First-principles data

Within PBEsol+DMFT, Ru₂Ni [C2/c] is found to have a largest long-lived d-shell local moment in the paramagnetic state of 0.124 Bohr magnetons, a largest instantaneous d-shell magnetic moment of 1.575 Bohr magnetons and a quasiparticle mass renormalization of 1.365.
VPt₃Zn₂ [P4/mmm] was studied in PBEsol+DMFT, where its largest long-lived d-shell local moment in the paramagnetic state equals 0.481 Bohr magnetons, its largest instantaneous d-shell magnetic moment equals 1.981 Bohr magnetons and its quasiparticle mass renormalization equals 1.282.
Within PBEsol+DMFT, ZrV2C2 [R-3m] is found to have a largest long-lived d-shell local moment in the paramagnetic state of 0.119 Bohr magnetons, a largest instantaneous d-shell magnetic moment of 1.752 Bohr magnetons and a quasiparticle mass renormalization of 1.185.
Within PBEsol+DMFT, KBTiO4 [I-4] is found to have a largest long-lived d-shell local moment in the paramagnetic state of 0.038 Bohr magnetons and a largest instantaneous d-shell magnetic moment of 1.237 Bohr magnetons.
HfZr2TiN4 [Pmmm] was studied in PBEsol+DMFT, where its largest long-lived d-shell local moment in the paramagnetic state equals 0.153 Bohr magnetons, its largest instantaneous d-shell magnetic moment equals 1.452 Bohr magnetons and its quasiparticle mass renormalization equals 1.108.
Within PBEsol+DMFT, Ta₂Ti [I4/mmm] is found to have a largest long-lived d-shell local moment in the paramagnetic state of 0.252 Bohr magnetons, a largest instantaneous d-shell magnetic moment of 1.630 Bohr magnetons and a quasiparticle mass renormalization of 1.091.
Within PBEsol+DMFT, Ta₄Mo [R3̄m] is found to have a largest long-lived d-shell local moment in the paramagnetic state of 0.081 Bohr magnetons, a largest instantaneous d-shell magnetic moment of 1.717 Bohr magnetons and a quasiparticle mass renormalization of 1.015.
TiPtHg [P4/nmm] was studied in PBEsol+DMFT, where its largest long-lived d-shell local moment in the paramagnetic state equals 0.236 Bohr magnetons, its largest instantaneous d-shell magnetic moment equals 1.629 Bohr magnetons and its quasiparticle mass renormalization equals 1.193.
Within PBEsol+DMFT, dititanium nitride (Ti₂N) [P3̄m1] (lattice parameters set to Hf₂N values) is found to have a largest long-lived d-shell local moment in the paramagnetic state of 0.160 Bohr magnetons, a largest instantaneous d-shell magnetic moment of 1.564 Bohr magnetons and a quasiparticle mass renormalization of 1.252.
Sc₂Co₄BCSi₂ [Amm2] was studied in PBEsol+DMFT, where its largest long-lived d-shell local moment in the paramagnetic state equals 0.092 Bohr magnetons, its largest instantaneous d-shell magnetic moment equals 1.395 Bohr magnetons and its quasiparticle mass renormalization equals 1.196.
VZr₂S₃Se₃ [P3m1] was studied in PBEsol+DMFT, where its largest long-lived d-shell local moment in the paramagnetic state equals 1.047 Bohr magnetons, its largest instantaneous d-shell magnetic moment equals 2.015 Bohr magnetons and its quasiparticle mass renormalization equals 2.001.
Cs₂BaMnBr₆ [P3̄m1] (lattice parameters set to Cs₂SrMnBr₆ values) was studied in PBEsol+DMFT, where its largest long-lived d-shell local moment in the paramagnetic state equals 4.872 Bohr magnetons and its largest instantaneous d-shell magnetic moment equals 4.885 Bohr magnetons.
Within PBEsol+DMFT, V₃Cu₅ [Amm2] is found to have a largest long-lived d-shell local moment in the paramagnetic state of 1.782 Bohr magnetons and a largest instantaneous d-shell magnetic moment of 2.513 Bohr magnetons.
Within PBEsol+DMFT, Ti₆Ga₂O [Fm3̄m] is found to have a largest long-lived d-shell local moment in the paramagnetic state of 0.115 Bohr magnetons and a largest instantaneous d-shell magnetic moment of 1.641 Bohr magnetons.
Be₃Mn₃Se₄Te₂ [P3m1] was studied in PBEsol+DMFT (remark: not the ground state), where its largest long-lived d-shell local moment in the paramagnetic state equals 4.789 Bohr magnetons and its largest instantaneous d-shell magnetic moment equals 4.811 Bohr magnetons.
Within PBEsol+DMFT, Sc₂PdAu [P4/mmm] is found to have a largest long-lived d-shell local moment in the paramagnetic state of 0.007 Bohr magnetons, a largest instantaneous d-shell magnetic moment of 0.741 Bohr magnetons and a quasiparticle mass renormalization of 1.003.
Within PBEsol+DMFT, Hf₄RhGa [P4/mmm] is found to have a largest long-lived d-shell local moment in the paramagnetic state of 0.050 Bohr magnetons, a largest instantaneous d-shell magnetic moment of 1.223 Bohr magnetons and a quasiparticle mass renormalization of 1.018.
ScRu3B2 [P6/mmm] was studied in PBEsol+DMFT, where its largest long-lived d-shell local moment in the paramagnetic state equals 0.109 Bohr magnetons, its largest instantaneous d-shell magnetic moment equals 1.504 Bohr magnetons and its quasiparticle mass renormalization equals 1.176.
CrAuSe₄ [P2/m] was studied in PBEsol+DMFT, where its largest long-lived d-shell local moment in the paramagnetic state equals 3.251 Bohr magnetons and its largest instantaneous d-shell magnetic moment equals 3.471 Bohr magnetons.
Mg6NbV2Pb3 [C2/m] (on the lattice of Mg6Ti2NbPb3) was studied in PBEsol+DMFT, where its largest long-lived d-shell local moment in the paramagnetic state equals 3.449 Bohr magnetons and its largest instantaneous d-shell magnetic moment equals 3.642 Bohr magnetons.
W₂CrFe [Fm3̄m] (lattice parameters set to Ta₂CrFe values) was studied in PBEsol+DMFT, where its largest long-lived d-shell local moment in the paramagnetic state equals 1.626 Bohr magnetons and its largest instantaneous d-shell magnetic moment equals 2.200 Bohr magnetons.
Within PBEsol+DMFT, α-ZrCr₂ is found to have a largest long-lived d-shell local moment in the paramagnetic state of 0.193 Bohr magnetons, a largest instantaneous d-shell magnetic moment of 2.086 Bohr magnetons and a quasiparticle mass renormalization of 1.260.
Within PBEsol+DMFT, FeCo₅ [P6̄2m] is found to have a largest long-lived d-shell local moment in the paramagnetic state of 1.422 Bohr magnetons, a largest instantaneous d-shell magnetic moment of 2.229 Bohr magnetons and a quasiparticle mass renormalization of 2.139.
CuC2N2S2 [P-1] was studied in PBEsol+DMFT (remark: not the ground state), where its largest long-lived d-shell local moment in the paramagnetic state equals 0.068 Bohr magnetons, its largest instantaneous d-shell magnetic moment equals 0.445 Bohr magnetons and its quasiparticle mass renormalization equals 1.027.